{"formula": "In1 N3 Sc2", "sg": "Immm, No. 71", "case": "(010) face, 6.9 Å thin film", "xc": "r2SCAN meta-GGA", "mean nearest-neighbour distance [Å]": 2.230, "film thickness measured between the outermost atomic centers [Å]": 4.580, "smallest interatomic separation [Å]": 2.191}